Simulation summary

Q: What does TASK give for an O vacancy with added H near the interface of amorphous HfO2 on amorphous SiO2 (2.7 Å into the amorphous HfO2 from interface 1) (remark: one site in one model; a metastable level in HSE06; the same calculation in HSE06 missed its lab check)?
A: The Et − Ev (+1/0), a-HfO₂ is 4.29 eV.

Task: estimate the r²SCAN result for an O atom (bonded to 1 In, 2 Ga and 1 Zn; 2.58 Å from the defect) at an O vacancy (charge 0; the missing O was bonded to 1 Ga and 3 Zn; nearest metals Zn at 1.7 Å, Zn at 1.7 Å, Zn at 1.9 Å, Ga at 2.1 Å and Ga at 3.3 Å) in amorphous In-Ga-Zn oxide (In:Ga:Zn = 1:3:6) (remark: not checked against measurements; a learned potential made the glass; with the core hole its sign may differ).
Answer: initial-state O 1s core-level binding energy shift relative to the O average in the defect-free film -0.08 eV and initial-state O 1s core-level shift (CLS) from the same atom's binding energy in the pristine structure -0.06 eV

Q: What does HSE06 give for a nitrogen dangling bond with three Ga neighbours plus an added F atom, near the interface of an Al₂O₃ on GaN(0001) stack (1.3 Å into the GaN from its (0001̄) nitrogen-face interface with Al₂O₃ (interface 2)) (remark: one site in one model; the site was built around H, so may be tight; a lower structure may be missing; the passivant doesn't stay bonded at the defect; the defect moves or rebonds away from this site; its depth differs with its charge; not checked against measurements)?
A: The energy gain on capture of a neutral F atom from vacuum (Fermi level at the GaN conduction-band minimum, positive if exothermic) is 3.55 eV.

Q: What does transition-state theory on rev-vdW-DF2//r2SCAN+rVV10 give for the reaction O-Co(iPr-amd)* + N2H4 → O-Co(NHNH2)* + HiPr-amd (co-reactant's ligand exchange; following O-H* + Co(iPr-amd)2 → O-Co(iPr-amd)* + HiPr-amd; the grafted Co is bonded to one O and one OH of the surface; iPr-amd = N,N'-diisopropylacetamidinato) on alpha-cristobalite SiO₂ (101) surface, single silanol coverage 4.9 /nm² (1.63 nm² simulation cell) (remark: r2SCAN+rVV10 missed its lab check on barriers; the products lie above the transition state; the reference surface isn't in its lowest form; the reference surface relaxed to a lower form)?
A: The log10 k (s⁻¹) for barrier crossing from the adsorbed state, 100 °C is 10.1, the log10 k (s⁻¹) for barrier crossing from the adsorbed state, 200 °C is 10.7, the log10 k (s⁻¹) for barrier crossing from the adsorbed state, 300 °C is 11.0 and the log10 k (s⁻¹) for barrier crossing from the adsorbed state, 400 °C is 11.3.

Q: What does r2SCAN+rVV10 give for MgCp2 adsorbed on bare Mo(110) (coverage 0.89 per nm², intact) (remark: partly dissociated, with a bond stretched by over 18%)?
A: The maximum change in Mg–C bond length upon adsorption is 2.513 Å, the largest change in d(C–C) from the free to the adsorbed molecule is 0.088 Å and the maximum change in C–H bond length upon adsorption is 0.079 Å.

Q: What does r2SCAN+rVV10 give for planar-constrained hexagonal h-AlN with 16.7% of the cations replaced by Zn and 16.7% by Ti (lattice-matched in plane to wurtzite (0001), biaxially strained by +3%, one SQS supercell (Al₃₂Zn₈Ti₈N₄₈))?
A: The ECN(N) is 4.1 and the average bond distance of N to its bonded neighbors is 1.923 Å.

Q: What does r²SCAN give for diffusion of interstitial palladium in vanadium aluminum carbide V₂AlC [P6₃/mmc]?
A: The magnetic moment of Pd in the lowest-energy state is 0 Bohr magnetons, the relaxation volume in the lowest-energy state is 18.0 Å3, the shortest Pd–Al interatomic distance in the most stable configuration is 2.19 Å and the shortest Pd–V interatomic distance in the most stable configuration is 2.74 Å.

Q: What does r2SCAN+rVV10 give for the band of the symmetric stretch of H bonded to Ru and Si (mixed with the antisymmetric stretch of H bonded to Ru and Si; 2 modes per cell) at the reacting site before the step SiH2Cl* → SiH2* + Cl* (earlier: SiH2Cl2 dissociates at its bond to Cl) on clean (0001) surface of ruthenium (slab model with a cell area of 1.0 nm²) (remark: such values missed their lab check in r2SCAN+rVV10; two H had left the Si atom beforehand, which the equation doesn't show)?
A: The lowest harmonic frequency in the band is 1838 cm-1 and the harmonic wave number of the uppermost mode in the band is 1843 cm-1.

Task: estimate the r2SCAN+rVV10 result for one Kr atom in amorphous Al₂SiO₅ network (at one cell's bottleneck, in a ring of 4 Al, 2 Si and 6 O atoms, centred 1.93 Å from the nearest atom of the undisturbed glass, closest contact Kr to O 2.62 Å, at the transition state) (remark: a learned potential made the glass; bonds of the glass change; one of the path's saddles is unconfirmed, so the barrier may be too low).
Answer: krypton partial charge from Bader analysis -0.02 e, max. atomic displ. (host atoms) 1.09 Å, ΔE_strain of the amorphous host 1.43 eV and residual strain energy after gas removal 0.21 eV

Q: What does r2SCAN+rVV10 give for the band of the N-H stretch of weakly hydrogen-bonded NH2 bonded to Hf and Si (the lower in wavenumber of 2 such; one mode per cell) at the reacting site after the step N-H* + HfI4 → N-HfI3* + HI on (0001)-oriented β-Si₃N₄ with 6.0 NH₂ and 6.0 NH surface species per nm² (slab model with a cell area of 1.5 nm²) (remark: not checked against measurements; the product may have lower forms)?
A: The infrared intensity per cell for polarization perpendicular to the surface is 40 km/mol.

Task: estimate the r2SCAN + T-matrix and Boltzmann transport result for interstitial Ta in wurtzite GaN [P63mc] (charge +3, no free-carrier scattering, 1e20 defects/cm³, averaged over directions) (remark: this method missed its lab check on dopants that give free carriers; the defect's scattering is probably a little low).
Answer: lattice thermal conductivity reduction at room temperature 80 % and increase in inverse thermal conductivity at room temperature 17 m K/kW

Task: estimate the HSE06 on r2SCAN geometries result for an O atom (bonded to 3 In; 1.94 Å from the defect) at interstitial H (charge +1; as a hydroxyl; nearest metals Ga at 2.5 Å, In at 2.6 Å, In at 2.9 Å, In at 3.0 Å and In at 3.1 Å) in amorphous In-Ga oxide (In:Ga = 3:1) (remark: such values missed their lab check; a learned potential made the glass).
Answer: ¹⁷O quadrupolar coupling constant C_Q 3.78 MHz